Calculated properties

compound; space group; case; theory; remark; result
Rb2CdSbH; P21/m; (0 1 0) face, 4.7-Å-thick slab; vdW-DF2; -; electron affinity 2.08 eV
La5Ru3Al2; I213; neutral Al vacancy (VAl), 40-atom simulation cell, with respect to the elemental phases; PET-OMAD-S (machine-learned potential); -; formation energy 1.91 eV
Au4In3Sb; Cm; -; PBEsol; -; "density 12.34 g/cm³; mean distance to the nearest neighbour 2.808 Å; lattice constant a 8.072 Å; lattice constant b 7.743 Å; lattice constant c 6.011 Å; β of the conventional cell 116.0 °"
La4YSe5; I4/m; (0 0 1) face, 9.0-Å-thick slab; HSE06; -; calculated band gap 0.00 eV
SC16 GaAs; -; Ga-site Sc (ScGa), substituted fraction x = 1/16; r²SCAN; -; calculated gap between filled and empty levels 0.154 eV
Au7Zn; Fm-3m; Zn-site Li (LiZn), substituted fraction x = 1/4; r²SCAN; -; density of states within about 0.4 eV of the Fermi level 0.291 states/eV per atom
TlSe-type InGaTe2; I4/mcm; Pb substituting for In, 1 in 8; HSE06; -; calculated gap between filled and empty levels 0.000 eV
LiRuBi2O6; P21/c; Bi-site Sn (SnBi), substituted fraction x = 1/8; r²SCAN; not the ground state; "net spin moment of the cell 11 μB; largest spin moment on one atom 1.650 μB"
TaNbCo3Cu; Amm2; Ta-site Mo (MoTa), substituted fraction x = 1/6; r²SCAN-L; -; density of states within about 0.4 eV of the Fermi level 1.330 states/eV per atom
ordered Zr0.8Ti0.2C; I4/mmm; -; PET-OMat-S (machine-learned potential); -; "shear modulus (Hill average) 156.9 GPa; Young's modulus (Hill average) 379.1 GPa; elastic constant C11 422.4 GPa; elastic constant C12 123.8 GPa; elastic constant C13 100.6 GPa; elastic constant C33 453.0 GPa"
ScRh4Ga3; R-3m; -; HSEsol; -; density of states within about 0.2 eV of the Fermi level 0.203 states/eV per atom
La3BiO3; C2/m; -; MACE-MPA-0 (machine-learned potential); -; formation energy -2.92 eV per atom
Ir4InSe8; I-4m2; Ir-site Ru (RuIr), substituted fraction x = 1/8; r²SCAN+SOC; doubtful: it includes the strain energy of another functional's geometry; substitution energy 0.32 eV
CaAg5; F-43m; -; HSE06; -; density of states within about 0.4 eV of the Fermi level 0.313 states/eV per atom
Ta5B2P; Fmmm; Ta-site Co (CoTa) (4-fold site), substituted fraction x = 1/20; PBEsol; -; substitution energy 0.43 eV
TiNb2Mo6; P-31m; -; r²SCAN; -; density of states within about 0.4 eV of the Fermi level 0.683 states/eV per atom